formula & case & functional & remark & mean jump distance along the easiest infinite diffusion path [Å] \\
\hline
excess carbon atom in a-Ta$_{50}$C$_{25}$N$_{25}$ & mean over cells & r²SCAN on a learned potential's geometries & one hop may have a higher saddle; exchange with the host's own atoms wasn't searched, and may be easier; a learned potential made the glass & 1.4 \\